Computed values

According to PBEsol on HSE06 geometries, a substitutional Cu impurity at the Si site in 4H-silicon carbide (4H, charge state -2, S = 1/2, hexagonal Si site, approximately Cs symmetry) has a net spin on all the C atoms of 0.59 electrons, a net spin on all the Cu atoms of 0.32 electrons and a net spin on all the Si atoms of 0.09 electrons.